{"formula": "HfTi2Nb3C5N", "sg": "Cm, No. 8", "xc": "MACE-MPA-0 (machine-learned potential)", "remark": "doubtful: the cell and its end members may not have kept one structure", "mixing energy relative to HfTi2Nb3N6 and HfTi2Nb3C6 in the C2/m structure [meV atom⁻¹]": -21.16}
{"formula": "TaNbCN", "sg": "R3m", "case": "(11-20) surface, 7.8 Å film", "xc": "GGA-PBEsol", "average DOS within approximately ±0.2 eV of the Fermi level [states/eV per atom]": 0.420}